Formula  Space group  System  Method  Remark  Result
Si–H bond-breaking reaction of Si(SiH3)(SnH3)(OH)–H, a cluster model for SiGeSn, with HF2⁻(aq)  -  3 further explicit waters, etchant at 1 mol/L, direct path with no adduct  LC-ωPBE-D3(BJ)/SMD//B3LYP-D4  this method missed its lab check  complexation free energy at 25 °C (reactant complex minus separated reactants) 23.0 kJ mol⁻¹; ΔG‡ vs. separated reactants (Si–F formation, Si–H cleavage, 3 H transfers, 25 °C) 127.6 kJ mol⁻¹; relative Gibbs energy of the post-reaction complex (25 °C, separated reactants as zero) -53.2 kJ mol⁻¹
tetragonal WSi2  I4/mmm  point defect Si_W  RPBE + defect scattering theory  not checked against measurements; only the initial slope, as a whole at.% may add far less  average residual resistivity per at.% over crystal directions, dilute limit 178 μΩ cm per at.%
hydrogen-passivated Si(100)-2×1 surface with a single H on every dimer atom  -  surface Si atom (bonded to 3 Si, and to O of the adsorbate; level with the adsorbate-free surface's top heavy atom) beside reacted benzaldehyde (turned into C7H7O (with H from the slab, on Si)), coverage 0.85 per nm²  r²SCAN ΔSCF on r²SCAN+rVV10 geometries  its lab check passed, but had no case like this; other products may be lower  Si 2p3/2 core ionization energy (relative to the vacuum level of the surface with no adsorbate, calibrated using one experimental peak) 104.71 eV; XPS chemical shift of Si 2p3/2 from the substrate component 0.86 eV; initial-state Si 2p3/2 chemical shift referenced to the substrate signal 0.51 eV; core-hole screening contribution to the Si 2p3/2 BE shift relative to the substrate signal 0.35 eV
the reaction Mo(Cp)* → Mo* + (Cp)* on Mo(110) precovered with 10.7 O per nm²  -  1.12 nm² cell  harmonic transition-state theory on r²SCAN+rVV10//rev-vdW-DF2  the same calculation in rev-vdW-DF2 missed its lab check on clean surfaces' barriers; the layer has a lower arrangement that the search missed; the saddle has no imaginary mode on a rigid slab; the layer rearranges into a higher form than its reference, and a lower one may exist; DFT didn't follow the whole path  lg(k_fwd/s⁻¹) at 200 °C -17.5; lg(k_fwd/s⁻¹) at 300 °C -12.4; lg(k_fwd/s⁻¹) at 400 °C -8.8
the gas-phase reaction Ge(hmds)2 + HF → GeF(hmds) + SiMe3(NHSiMe3)  -  hmds: bis(trimethylsilyl)amido  r²SCAN-D4//PBE0-D3(BJ)  not checked against measurements; the reactants first form a complex; the barrier from the reactants' complex may be much higher  one-step enthalpic barrier at 298 K, measured from the isolated reactants -23.4 kJ mol⁻¹
substitutional As at a top-layer Ni site of the Ni-terminated δ-Ni2Si(100) surface  -  axes b < a < c  rev-vdW-DF2  this method missed its lab check on pure metals; the clean slab may be magnetic; metastable, as the impurity lies lower away from the site  formation energy of substitutional As on the Ni site relative to AsH3(g) − 3/2 H2(g) and ferromagnetic Ni(s) -1.05 eV
RuAl  Pm-3m  S migration by the interstitial mechanism  RPBE on rescaled r²SCAN geometries  not checked against measurements  3D migration energy barrier Em without zero-point correction 1.12 eV; Em for 3D diffusion (incl. r2SCAN ZPE) 1.09 eV
the gas-phase dissociative ionization e⁻ + GaH(PH3) → Ga(PH3)⁺ + H + 2 e⁻  -  -  PBE0-D3(BJ)//ωB97X-D3(BJ)  not checked against measurements  thermochemical threshold at 0 K 8.08 eV
a-InGaZnO4 (cooling rate 3 K/ps)  -  O atom (bonded to 1 In, 2 Ga and 1 Zn; 2.84 Å from the defect) at an O vacancy holding one H (charge -1; as H on metal; the missing O was bonded to 2 In, 1 Ga and 1 Zn; nearest metals Zn at 1.7 Å, Ga at 1.7 Å, In at 2.0 Å, In at 2.3 Å and Zn at 3.2 Å)  HSE06 on r²SCAN geometries  such values missed their lab check; a learned potential made the glass; it may ionize in a larger cell; metals trap two of the electrons, and in HSE06 such forms are almost never as stable as charge +1; the sign means little, as η is near 1  electric quadrupole coupling constant C_Q of the O-17 nucleus 2.11 MHz
gaseous CrOBr2⁺  -  cation of: dibromooxochromium  ωB97M-V//ωB97X-D3(BJ)  spin-contaminated  lowest-energy spin multiplicity 2
amorphous hydrogenated carbon (a-C:H) containing 36 at.% hydrogen (C96H54 model)  -  one NO molecule, at one cell's bottleneck, in a ring of 21 C atoms, centred 1.29 Å from the nearest atom of the undisturbed glass, closest contact O to H 2.07 Å, at the transition state  r²SCAN+rVV10  the glass is a bond-switching model; the search can miss sites where the gas takes an electron or reacts  highest harmonic eigenfrequency of the guest with the glass immobilised 1800 1/cm; 2nd highest guest harmonic frequency in the frozen-host approximation 320 1/cm; ω_harm of the guest (3rd highest mode, fixed host) 230 1/cm; 4th highest harmonic eigenfrequency of the guest with the glass immobilised 160 1/cm; 5th highest harmonic eigenfrequency of the guest with the glass immobilised 110 1/cm
[CdF3(OH)]²⁻ in aqueous solution  -  tetrahedral, singlet  B3LYP-D4/C-PCM with no outer waters  -  internuclear distance between the most positively charged H and the O bonded to it 0.969 angstrom; E_ZPE 37.7 kJ mol⁻¹; number of atoms directly bonded to the cadmium atom 4
Al(N(CH3)2)2(EtCp) adsorbed on Al/Co-terminated CoAl(110)  -  -  r²SCAN+rVV10//rev-vdW-DF2  the same calculation in rev-vdW-DF2 missed its lab check; the slab's lower magnetic state isn't used  adsorption energy ΔE_ads (exothermic negative) -3.91 eV; formation energy referenced to solid Al and gas-phase CH4, NH3 and H2 7.80 eV
Zr(NEtMe)4 adsorbed on bare anatase TiO2(101)  -  coverage 0.52 per nm², intact  r²SCAN+rVV10  not checked against measurements; partly dissociated, with a bond stretched by over 18%  adsorbate binding energy Eb (more negative = stronger binding) -3.27 eV
Se(SiMe3)2 adsorbed on bare Cu(111)  -  coverage 0.67 per nm², reacted: split into SeSiC3H9 (on Cu) and SiC3H9 (on Cu), 1 Se-Si bond opened  vdW-DF2  the same calculation in r2SCAN+rVV10 missed its lab check; other products may be lower  adsorption energy of the reacted state relative to the gas-phase molecule (negative if exothermic) -0.70 eV
EtCOOH adsorbed on bare monoclinic WO3(001)  -  coverage 0.92 per nm², intact  r²SCAN+rVV10  -  surface distortion energy 0.34 eV; adsorbate distortion energy 0.16 eV; interaction energy between the deformed adsorbate and the deformed surface -2.03 eV; non-local dispersion part of the adsorption energy -0.39 eV
Hf(NH2)3 + Cl channel of gas-phase HfCl(NH2)3 dissociation  -  -  PBE0-D3(BJ)//ωB97X-D3(BJ)  not checked against measurements  bond dissociation energy (BDE) at 0 K 5.43 eV
amorphous mixed oxide of indium, gallium and zinc in the atomic proportions 5:1:6  -  O atom (bonded to 1 In and 3 Zn; 2.92 Å from the defect) at an O vacancy holding one H (charge +1; as H on metal; the missing O was bonded to 2 In and 2 Zn; nearest metals Zn at 2.0 Å, In at 2.3 Å, Zn at 2.4 Å, In at 2.5 Å and Zn at 2.9 Å)  r²SCAN  not checked against measurements; a learned potential made the glass; without the cell's charged background, about 0.2 eV higher per unit of positive charge; with the core hole its sign may differ  O 1s binding energy shift without final-state effects, relative to the O average in the defect-free film 0.31 eV; O 1s binding energy shift in the initial-state approximation, relative to the same atom without the defect -0.11 eV
bixbyite In2O3  -  Sn_In-V_In complex, charge -1, spin 1/2, on the In site with 6 O at a mean 2.18 Å and the In site with 6 O at a mean 2.19 Å, about C1 symmetry, nucleus: O with 3 In at 2.10 to 2.13 Å, 3.04 Å from the atom with the most spin  r²SCAN on HSE06 geometries  this charge is never the stable one  electric quadrupole interaction constant eQV_zz/h of O-17 2.11 MHz; net spin within the atom's Voronoi cell 0.091 electrons
solid Nb2Cl10  -  molecular crystal, space group P21/c, 2 formula units per primitive cell  r²SCAN+rVV10//rev-vdW-DF2  the same calculation in rev-vdW-DF2 missed its lab check on differences between like compounds; melting and decomposition are ignored  log10 of the vapor pressure in Pa at 0 °C -1.2; log10 of the vapor pressure in Pa at 25 °C 0.1; log10 of the vapor pressure in Pa at 50 °C 1.3; log10 of the vapor pressure in Pa at 100 °C 3.0; subl. temp. (VP = 1 mmHg) 345 K
amorphous Ga-Zn mixed oxide with a molar Ga-to-Zn ratio of 1:2  -  O atom (of those within 4 Å) whose 1s level changes most at an O vacancy holding one H (charge +1)  HSE06 ΔSCF on r²SCAN geometries  not checked against measurements; a learned potential made the glass; without the cell's charged background, about 0.2 eV higher per unit of positive charge; some sites include a lasting rearrangement of the glass  mean O 1s core-level binding-energy shift over 5 sites (relative to the O mean in the defect-free film) 0.20 eV; minimum ΔEB(O 1s) over 5 sites, referenced to the mean for O in the defect-free film -0.19 eV; O 1s core-level shift (CLS) from the mean O 1s BE of the defect-free film, maximum across 5 sites 0.53 eV
gas-phase reaction TeH(SiH3) → TeH + SiH3  -  -  r²SCAN-D4//PBE0-D3(BJ)  spin-orbit coupling is treated only roughly  bond dissociation enthalpy, ΔH_298 247.5 kJ mol⁻¹
alpha-TeO2  P4_12_12  point defect Sb_Te  r²SCAN  -  nearest-neighbor Sb-O distance (charge state +1) 1.89 angstrom; displacement of Sb from the lattice site in charge state +1 0.40 angstrom
aqueous-phase reaction of HF with SiH2(OH)–OSiH3 (hydrogen silsesquioxane cluster model) that breaks the Si–O bond  -  3 further explicit waters, etchant at 1 mol/L, associative path  PBE0-D3(BJ)/SMD//B3LYP-D4  this method missed its lab check  complexation free energy at 25 °C (reactant complex minus separated reactants) 16.3 kJ mol⁻¹; Gibbs energy change at 25 °C on going from the separated reactants to transition state 1 (Si-F formation accompanied by 2 H transfers) 44.1 kJ mol⁻¹; ΔG for forming the first intermediate, an adduct, from the separate reactants at 25 °C 40.5 kJ mol⁻¹; Gibbs energy ΔG of the 2nd intermediate (addition complex) relative to the infinitely separated reactants at 25 °C 31.9 kJ mol⁻¹; relative Gibbs energy of the post-reaction complex (25 °C, separated reactants as zero) 16.4 kJ mol⁻¹